{"compound": "Zr7O11N2", "space_group": "P1, #1", "method": "r²SCAN", "highest polar LO phonon frequency [cm^-1]": 784}
{"compound": "antifluorite rubidium sulfide", "system": "holes", "method": "r2SCAN with spin–orbit coupling", "Seebeck coefficient at 600 K and a carrier concentration of 1e+18 cm⁻³ [μV/K]": 870, "Seebeck coefficient at 600 K and a carrier concentration of 1e+19 cm⁻³ [μV/K]": 671, "Seebeck coefficient at 600 K and a carrier concentration of 1e+20 cm⁻³ [μV/K]": 473, "Seebeck coefficient at 600 K and a carrier concentration of 1e+21 cm⁻³ [μV/K]": 274}
{"compound": "bismuth pentafluoride", "space_group": "I4/m, #87", "method": "r2SCAN+rVV10", "∂P_a/∂T at constant strain at 300 K [MPa/K]": 2.8, "compressive thermal stress along b per unit temperature rise in a fixed cell at 300 K [MPa/K]": 2.8, "thermal pressure coefficient along the c axis at 300 K [MPa/K]": 1.2}
{"compound": "magnesium niobate", "space_group": "P42/mnm, #136", "system": "holes", "method": "r2SCAN with spin–orbit coupling", "Seebeck coefficient at 900 K and a carrier concentration of 1e+18 cm⁻³ [μV/K]": 720, "Seebeck coefficient at 900 K and a carrier concentration of 1e+19 cm⁻³ [μV/K]": 522, "Seebeck coefficient at 900 K and a carrier concentration of 1e+20 cm⁻³ [μV/K]": 325, "Seebeck coefficient at 900 K and a carrier concentration of 1e+21 cm⁻³ [μV/K]": 145}
{"compound": "gallium(II) sulfide", "space_group": "R3m, #160", "system": "at 300 K", "method": "r2SCAN+rVV10", "median heat-carrier speed in the most thermally conductive direction [km s⁻¹]": 2.2, "median heat-carrier lifetime in the most thermally conductive direction [ps]": 40}
{"compound": "(NH4)2SrFe(CN)6·2H2O", "space_group": "C2/c, #15", "system": "holes", "method": "HSE06 with spin–orbit coupling", "remark": "The holes are so heavy that they may hop rather than move in bands, which the calculation assumes", "Seebeck coefficient at 600 K and a carrier concentration of 1e+18 cm⁻³ [μV/K]": 797, "Seebeck coefficient at 600 K and a carrier concentration of 1e+19 cm⁻³ [μV/K]": 599, "Seebeck coefficient at 600 K and a carrier concentration of 1e+20 cm⁻³ [μV/K]": 400, "Seebeck coefficient at 600 K and a carrier concentration of 1e+21 cm⁻³ [μV/K]": 204}
{"compound": "Gd7LuO12", "space_group": "I212121, #24", "system": "at 300 K", "method": "r²SCAN", "phononic part of the thermal conductivity [W m⁻¹ K⁻¹]": 9.5, "κ_L (isotopically pure) [W m⁻¹ K⁻¹]": 9.6, "lattice thermal conductivity at a crystallite size of 100 nm [W m⁻¹ K⁻¹]": 4.7, "lattice contribution to the thermal diffusivity [mm²/s]": 4.3, "volumetric heat capacity at constant volume [MJ/(m³ K)]": 2.22, "C_v-weighted anharmonic phonon linewidth as % of frequency": 1.6}
{"compound": "Ag4TiTe4", "space_group": "I-42m, #121", "method": "r2SCAN+rVV10", "per-axis rms displacement of Ag atoms from equilibrium at 0 K [Å]": 0.052, "per-axis rms displacement of Ti atoms from equilibrium at 0 K [Å]": 0.045, "per-axis rms displacement of Te atoms from equilibrium at 0 K [Å]": 0.044}
{"compound": "Li4Ca(BO3)2", "space_group": "Pnnm", "system": "holes", "method": "r2SCAN with spin–orbit coupling", "remark": "The holes are so heavy that they may hop rather than move in bands, which the calculation assumes", "Seebeck coefficient at 300 K and a carrier concentration of 1e+18 cm⁻³ [μV/K]": 845, "Seebeck coefficient at 300 K and a carrier concentration of 1e+19 cm⁻³ [μV/K]": 647, "Seebeck coefficient at 300 K and a carrier concentration of 1e+20 cm⁻³ [μV/K]": 448, "Seebeck coefficient at 300 K and a carrier concentration of 1e+21 cm⁻³ [μV/K]": 249}
{"compound": "Y2CuAuAl6", "space_group": "P4mm, #99", "method": "r²SCAN", "electron-phonon coupling strength": 0.25, "share of the total EPC constant due to the three lowest-frequency phonon branches [%]": 24, "superconducting T_c [K]": 0.00, "T_c (anisotropic) [K]": 0.00, "γ (with electron-phonon mass enhancement) [mJ/(K² mol of formula units)]": 7.1, "density of states at the Fermi level for both spins [per eV per atom]": 0.24}
{"compound": "Mg4V2O9", "space_group": "P-3c1, #165", "system": "at 600 K", "method": "r²SCAN", "lattice thermal conductivity along the a axis [W m⁻¹ K⁻¹]": 2.7, "κ_L along b [W m⁻¹ K⁻¹]": 2.7, "lattice thermal conductivity along the c axis [W m⁻¹ K⁻¹]": 2.9}
{"compound": "ZnP", "space_group": "Pbca, #61", "system": "n-type carriers", "method": "r2SCAN with spin–orbit coupling", "remark": "The undoped crystal's own electrons and holes change the coefficient by 10 μV/K or more up to 10¹⁸ per cm³ at 900 K, and the second set's often at heavier doping and lower temperature too. Those values hang on the gap, and on giving electrons and holes the same relaxation time. r2SCAN usually makes a gap too narrow. HSE06 gives these bands a gap of 1.41 eV", "Seebeck coefficient at 600 K and a carrier concentration of 1e+18 cm⁻³ [μV/K]": -627, "Seebeck coefficient at 600 K and a carrier concentration of 1e+19 cm⁻³ [μV/K]": -429, "Seebeck coefficient at 600 K and a carrier concentration of 1e+20 cm⁻³ [μV/K]": -238, "Seebeck coefficient at 600 K and a carrier concentration of 1e+21 cm⁻³ [μV/K]": -93}
{"compound": "NbSb3O8", "space_group": "Pc", "system": "at 300 K", "method": "r²SCAN", "lattice thermal conductivity along the a axis [W m⁻¹ K⁻¹]": 2.2, "κ_L along b [W m⁻¹ K⁻¹]": 3.4, "lattice thermal conductivity along the c axis [W m⁻¹ K⁻¹]": 2.7}
{"compound": "La2AgInS5", "space_group": "Cmc21, #36", "method": "r²SCAN", "electron Fröhlich coupling constant": 1.25, "electron polaron binding energy E_p [meV]": 38, "e⁻ polaron eff. mass [m₀]": 0.53, "hole Fröhlich coupling constant": 1.94, "polaronic binding energy of a hole [meV]": 60, "effective mass of the hole polaron [m₀]": 1.4}
{"compound": "Sr2Ge3O8", "space_group": "C2/m", "system": "electrons", "method": "r2SCAN with spin–orbit coupling", "Seebeck coefficient at 900 K and a carrier concentration of 1e+18 cm⁻³ [μV/K]": -514, "Seebeck coefficient at 900 K and a carrier concentration of 1e+19 cm⁻³ [μV/K]": -318, "Seebeck coefficient at 900 K and a carrier concentration of 1e+20 cm⁻³ [μV/K]": -140}
{"compound": "potassium nickel phosphate", "space_group": "Pna21, #33", "method": "r2SCAN+U and HSE06", "remark": "signs depend on the cell's orientation", "piezoelectric matrix element d15 (strain-charge form) [pC/N]": -2.1, "piezoelectric matrix element d24 (strain-charge form) [pC/N]": -0.7, "piezoelectric matrix element d31 (strain-charge form) [pC/N]": -0.8, "piezoelectric matrix element d32 (strain-charge form) [pC/N]": -4.0, "piezoelectric matrix element d33 (strain-charge form) [pC/N]": 5.5}
{"compound": "Mg2ZnCrN4", "space_group": "I-42m, #121", "system": "holes", "method": "r2SCAN with spin–orbit coupling", "remark": "The undoped crystal's own electrons and holes change the coefficient by 10 μV/K or more up to 10¹⁹ per cm³ at 900 K, and the second set's often at heavier doping and lower temperature too. Those values hang on the gap, and on giving electrons and holes the same relaxation time. r2SCAN usually makes a gap too narrow. HSE06 gives these bands a gap of 1.91 eV", "Seebeck coefficient at 600 K and a carrier concentration of 1e+18 cm⁻³ [μV/K]": 789, "Seebeck coefficient at 600 K and a carrier concentration of 1e+19 cm⁻³ [μV/K]": 591, "Seebeck coefficient at 600 K and a carrier concentration of 1e+20 cm⁻³ [μV/K]": 393, "Seebeck coefficient at 600 K and a carrier concentration of 1e+21 cm⁻³ [μV/K]": 199}
{"compound": "potassium pentasulfide", "space_group": "P212121, #19", "system": "holes", "method": "r2SCAN with spin–orbit coupling", "maximum power factor per unit relaxation time (PF/τ) at 300 K [×10¹⁰ W/(m K² s)]": 5.2, "maximum power factor per unit relaxation time (PF/τ) at 600 K [×10¹⁰ W/(m K² s)]": 7.0, "maximum power factor per unit relaxation time (PF/τ) at 900 K [×10¹⁰ W/(m K² s)]": 8.1}
{"compound": "RbAuO2", "space_group": "Cmcm, #63", "system": "at 600 K", "method": "r²SCAN", "phonon frequency below which 50% of the heat is carried [cm^-1]": 127, "phonon frequency below which 90% of the heat is carried [cm^-1]": 249}
{"compound": "NaAuSe2", "space_group": "P21/c, #14", "system": "holes", "method": "r2SCAN with spin–orbit coupling", "remark": "The undoped crystal's own electrons and holes change the coefficient by 10 μV/K or more up to 10¹⁹ per cm³ at 900 K, and the second set's often at heavier doping and lower temperature too. Those values hang on the gap, and on giving electrons and holes the same relaxation time. r2SCAN usually makes a gap too narrow. HSE06 gives these bands a gap of 1.56 eV", "Seebeck coefficient at 900 K and a carrier concentration of 1e+18 cm⁻³ [μV/K]": 109, "Seebeck coefficient at 900 K and a carrier concentration of 1e+19 cm⁻³ [μV/K]": 567, "Seebeck coefficient at 900 K and a carrier concentration of 1e+20 cm⁻³ [μV/K]": 391, "Seebeck coefficient at 900 K and a carrier concentration of 1e+21 cm⁻³ [μV/K]": 197}
{"compound": "gamma-copper molybdate", "method": "r2SCAN and HSE06", "ν of the strongest IR band [cm^-1]": 565, "band strength A of the most intense IR absorption [km/mol]": 1921, "ΣI_IR [km/mol]": 5660, "highest polar LO phonon frequency [cm^-1]": 1009}
{"compound": "CdGa2SnAs4", "space_group": "I-42m, #121", "system": "at 300 K", "method": "r2SCAN+rVV10", "phononic part of the thermal conductivity [W m⁻¹ K⁻¹]": 12, "κ_L (isotopically pure) [W m⁻¹ K⁻¹]": 12, "lattice thermal conductivity at a crystallite size of 100 nm [W m⁻¹ K⁻¹]": 4.9, "lattice contribution to the thermal diffusivity [mm²/s]": 7.4, "volumetric heat capacity at constant volume [MJ/(m³ K)]": 1.55, "C_v-weighted anharmonic phonon linewidth as % of frequency": 0.96}
{"compound": "LaZnPO", "space_group": "P4/nmm, #129", "system": "n-type carriers", "method": "HSE06 with spin–orbit coupling", "(S²σ/τ)_max at T = 900 K subject to abs(S) ≥ 100 μV/K [×10¹⁰ W/(m K² s)]": 16}
{"compound": "MoO3", "space_group": "Pc", "system": "holes", "method": "HSE06 with spin–orbit coupling", "Seebeck coefficient at 300 K and a carrier concentration of 1e+18 cm⁻³ [μV/K]": 722, "Seebeck coefficient at 300 K and a carrier concentration of 1e+19 cm⁻³ [μV/K]": 524, "Seebeck coefficient at 300 K and a carrier concentration of 1e+20 cm⁻³ [μV/K]": 334, "Seebeck coefficient at 300 K and a carrier concentration of 1e+21 cm⁻³ [μV/K]": 169}
{"compound": "C3H5AgOS2", "space_group": "P21/c, #14", "method": "r2SCAN+rVV10", "average on-site force constant of Ag [N/m]": 54, "average on-site force constant of H [N/m]": 228, "average on-site force constant of C [N/m]": 716, "average on-site force constant of O [N/m]": 455, "average on-site force constant of S [N/m]": 211}
{"compound": "CdBeS2", "space_group": "Pmc21, #26", "system": "at 300 K", "method": "r²SCAN", "100 × F_cubic/F_harmonic at classical thermal displacements": 19, "four-phonon scattering as a percentage of all scattering of heat-carrying phonons": 10, "percentage of lattice thermal conductivity from wave-like tunnelling": 1}
{"compound": "ordered AuInSe1.5S0.5", "space_group": "C2, #5", "method": "r2SCAN and r2SCAN+rVV10", "remark": "signs depend on the cell's orientation", "r61^ion [pm/V]": -2.82, "r41^ion [pm/V]": 3.15, "r12^ion [pm/V]": -0.75, "r63^ion [pm/V]": 1.09, "r52^ion [pm/V]": 0.50, "r43^ion [pm/V]": -0.02}
{"compound": "In2Al4O9", "space_group": "P-3c1, #165", "method": "r²SCAN", "enthalpy of formation [eV atom⁻¹]": -2.74}
{"compound": "ordered Mg0.25Cd0.75Te", "space_group": "Amm2, #38", "method": "r²SCAN", "n (E ∥ a)": 2.597, "refractive index for light polarized along the b axis": 2.589, "n_c": 2.589}
{"compound": "K2Mg5Sn3", "space_group": "I4/mmm", "system": "electrons", "method": "r2SCAN with spin–orbit coupling", "remark": "The undoped crystal's own electrons and holes change the coefficient by 10 μV/K or more up to 10²⁰ per cm³ at 300 K, up to 10²¹ at 600 K and up to 10²¹ at 900 K, and the second set's often at heavier doping and lower temperature too. Those values, of which some even have their sign reversed, hang on the overlap, and on giving electrons and holes the same relaxation time. r2SCAN can close a real gap. HSE06 gives these bands no gap", "Seebeck coefficient at 600 K and a carrier concentration of 1e+18 cm⁻³ [μV/K]": -29, "Seebeck coefficient at 600 K and a carrier concentration of 1e+19 cm⁻³ [μV/K]": -30, "Seebeck coefficient at 600 K and a carrier concentration of 1e+20 cm⁻³ [μV/K]": -39, "Seebeck coefficient at 600 K and a carrier concentration of 1e+21 cm⁻³ [μV/K]": -74}
{"compound": "ZnAlON", "space_group": "Pca21, #29", "system": "at 600 K", "method": "r²SCAN", "a-axis κ_ph within one 100 nm crystallite [W m⁻¹ K⁻¹]": 5.9, "lattice thermal conductivity along the b axis within a single 100 nm grain [W m⁻¹ K⁻¹]": 5.2, "lattice contribution to the thermal conductivity along c within one grain of size 100 nm [W m⁻¹ K⁻¹]": 7.5}
{"compound": "Na4UMo4O16", "space_group": "I41/a", "method": "r2SCAN+U", "F_vib(50 K) [meV per atom]": 66, "F_vib(100 K) [meV per atom]": 63, "F_vib(200 K) [meV per atom]": 51, "F_vib(298 K) [meV per atom]": 32, "F_vib(600 K) [meV per atom]": -65, "F_vib(1000 K) [meV per atom]": -248}